compound; system; method; remark; stable charge across the gap of Ge [e]
oxygen vacancy (V_O) in the vicinity of the SiO₂/Ge(001) interface; 5.3 Å into the amorphous SiO2 from interface 2, at a site bonded to 2 Si; HISS; "one site in one model; shallow levels aren't counted"; 0.00
Ge_db + Cl (site back-bonded to three Ge) near the interface of a GeO₂ film on a Ge(001) substrate; 1.4 Å into the Ge from interface 2; HSE06; "one site in one model; shallow levels aren't counted; a lower structure may be missing"; 0.00